DFT results

Q: What does r2SCAN+rVV10 give for Fr$_{2}$NbIBr$_{5}$ in I4mm?
A: The volume is 36.7 Å³ per atom.

Q: What does r2SCAN meta-GGA give for CaCu$_{2}$Al$_{3}$ in Cmcm?
A: The shear modulus is 50.3 GPa, the Young's modulus is 124 GPa, the Poisson ratio is 0.24, the density is 3.93 g/cm³, the hydrostatic bulk modulus is 75.5 GPa and the universal anisotropy index is 0.74.

Task: estimate the r2SCAN meta-GGA result for La2CuSiN in P21/m.
Answer: states at the Fermi level per eV per atom of its element (La 5d) 0.58, states at the Fermi level per eV per atom of its element (La 4f) 0.039, states at the Fermi level per eV per atom of its element (Cu 3d) 0.10, states at the Fermi level per eV per atom of its element (Si 3p) 0.30 and states at the Fermi level per eV per atom of its element (N 2p) 0.062

Q: What does r2SCAN+rVV10 give for C$_{3}$H$_{10}$CuO$_{8}$ in P-1?
A: The bulk modulus is 29 GPa.

Task: estimate the r2SCAN+rVV10 result for the 119Sn Mössbauer spectrum of Y2SnTe in R-3m.
Answer: isomer shift against CaSnO3 or SnO2 (Sn) 1.88 mm/s, quadrupole splitting (Sn) 0.01 mm/s, field gradient Vzz (Sn) -0.104 ×10²¹ V/m² and field gradient's asymmetry (Sn) 0.00

Task: estimate the r2SCAN+rVV10 result for CdSe (cadmium selenide) in Pm-3n.
Answer: mean Bader basin volume (Cd) 23.4 Å³ and mean Bader basin volume (Se) 37.2 Å³

Q: What does r2SCAN+rVV10 give for vacancy-ordered double perovskite cesium hafnium bromide in Fm-3m?
A: The nearest neighbours (Hf–Br) is 2.61 Å and the nearest neighbours (Cs–Br) is 3.81 Å.

Task: estimate the r2SCAN meta-GGA result for TiPt$_{3}$Zn$_{2}$ in P4/mmm.
Answer: largest spin moment within a sphere 0.62 μB

Task: estimate the r2SCAN meta-GGA result for Sc$_{2}$RuCu$_{2}$ in I4/mmm.
Answer: interband ε2 (0.5 eV) 43, interband ε2 (0.75 eV) 42, interband ε2 (1 eV) 35, interband ε2 (1.25 eV) 15, interband ε2 (1.5 eV) 17 and interband ε2 (2 eV) 18

Q: What does HSE06 hybrid DFT give for Rb2KScBr6 in C2/m?
A: The calculated band gap is 4.77 eV.

Q: What does r2SCAN+U give for Cs$_{2}$CeInCl$_{6}$ in Pmmn?
A: The electrons per atom (filled shells, Cs 5p) is 6.0, the band centre from the valence band top (filled shells, Cs 5p) is -8.43 eV, the electrons per atom (filled shells, Ce 5d) is 1.6, the electrons per atom (filled shells, Ce 4f) is 1.2, the band centre from the valence band top (filled shells, Ce 4f) is -0.20 eV and the electrons per atom (filled shells, In 5s) is 1.9.

Task: estimate the r2SCAN meta-GGA result for RbZn2SbH2 in Cmcm.
Answer: electron mass (along c) 0.19 m_e and electron mass (along a) 1.4 m_e

Task: estimate the r2SCAN meta-GGA result for Li$_{4}$ScSbO$_{6}$ in C2.
Answer: mean Bader basin volume (Li) 3.1 Å³, mean Bader basin volume (Sc) 8.1 Å³, mean Bader basin volume (Sb) 8.8 Å³ and mean Bader basin volume (O) 14.6 Å³

Q: What does r2SCAN+rVV10 give for WMo3Te4Se4 in P3m1?
A: The energy above hull is 33 meV/atom, the cohesive energy is 4.40 eV/atom, the density is 7.80 g/cm³ and the formation energy with spin-orbit coupling is -0.451 eV/atom.

Q: What does r2SCAN meta-GGA give for Mg$_{2}$(BO$_{3}$)F in Pnma?
A: The hole mass (along a) is 4.8 m_e, the hole mass (along c) is 13 m_e and the hole mass (along b) is 27 m_e.

Q: What does r2SCAN+rVV10 give for Tl2HgReCl8 in P-1?
A: The mean electron mass is 16.00 electron masses.

Task: estimate the r2SCAN meta-GGA result for ordered Hf$_{0.75}$Zr$_{0.25}$O$_{2}$ in P-1.
Answer: electron density of states mass 2.2 m_e, effective density of conduction states at 300 K 8.4e+19 per cm³, distance to the next conduction band 0.27 eV, hole mass 2.5 m_e, hole density of states mass 3.8 m_e and effective density of valence states at 300 K 1.9e+20 per cm³

Q: What does r2SCAN+rVV10 give for CaAg$_{2}$SnBr$_{6}$ in R-3?
A: The mean electron mass is 0.79 electron masses.

Task: estimate the r2SCAN+rVV10 result for Tl$_{2}$AgCuI$_{4}$ in I-42m.
Answer: electron mass (in the ab plane) 0.64 m_e and electron mass (along c) 0.31 m_e

Q: What does r2SCAN+rVV10 give for the silver ruthenium chloride Ag3RuCl8 in C222?
A: The mean Bader charge (Ag) is 0.73 e, the mean Bader charge (Ru) is 1.37 e and the mean Bader charge (Cl) is -0.45 e.

Q: What does r2SCAN meta-GGA give for AgTa$_{2}$O$_{6}$ in P4/mmm?
A: The net moment is 0.11 μB per atom.

Q: What does HSE06 hybrid DFT give for BaCr$_{2}$(P$_{2}$O$_{7}$)$_{2}$ in P-1?
A: The calculated band gap is 5.16 eV.

Task: estimate the HSE06 hybrid DFT result for NaTlCa$_{2}$O$_{4}$ in Imma.
Answer: calculated least direct gap 2.97 eV, calculated band gap with spin-orbit coupling 2.59 eV and calculated least direct gap with spin-orbit coupling 2.98 eV

Task: estimate the r2SCAN+U result for Li$_{2}$CaNpBr$_{8}$ in P-1.
Answer: volume 32.4 Å³ per atom